First-principles data

r²SCAN predicts that a (2 1 0)-oriented surface of RuAl in Pm-3m, No. 221 (16.0 Å slab model cleaved between layers separated by 0.67 Å to expose ruthenium and aluminum on opposite faces, atomic positions optimized in the 1×1 cell) (remark: r2SCAN probably overstates the clean faces' magnetism) has a work function (on the side cut with Ru outermost) of 4.36 eV and a work function (on the side cut with Al outermost) of 4.27 eV.

ωB97M-V//r2SCAN+rVV10 predicts that SiMe2Cl2 adsorbed on amorphous SiO2 with 4.1 OH per nm² (coverage 0.69 per nm², intact) (remark: the same calculation in r2SCAN+rVV10 missed its lab check; one small patch, and a learned potential made the glass; the surface is metastable, as it has a lower form) has an adsorption energy (negative if bound) of -0.83 eV.